Within HSE06+D3(BJ), HfSnZrSe5Te (Cm) (remark: doubtful: it includes the strain energy of another functional's geometry) is found to have an alloy formation enthalpy from the Cm parent compounds Hf2ZrSe5Te and Sn2ZrSe5Te of 21.67 meV per atom.